DFT results

Formula  Symmetry  System  Functional  Result
ScCrW<sub>4</sub>  Cm  at 6 gigapascals  r2SCAN  mean atomic volume 15.4 Å^3/atom
CsRbAgBi  Ama2  -  HSE06  formation energy from the elements -0.38 eV per atom
C<sub>20</sub>H<sub>17</sub>N<sub>3</sub>O<sub>3</sub>  P1  -  HSE06+D3  calculated minimum direct band gap 4.293 eV
Gd3AlO  P-4m2  at 6 GPa  HSE06  magnetic moment 0.00 μB per atom